First-principles data

Ir(111)-(2×2)-O (θ = 1/4, fcc sites), surface Ir atom (bonded to 9 Ir, and to Br of the adsorbate; 1.2 Å below the adsorbate-free surface's top heavy atom; one of 2 alike) beside intact adsorbed TiBr4, 0.98 nm⁻² coverage
functional: PBEsol ΔSCF on r²SCAN+rVV10 geometries
remark: its lab check passed, but had no case like this; at best metastable, as a reacted form is lower; a bond of the surface opens
BE(Ir 4f7/2) relative to the Fermi edge with single-line experimental calibration: 60.46 eV
iridium 4f7/2 core-electron binding energy shift (ΔCEBE) from the same level in the substrate: -0.35 eV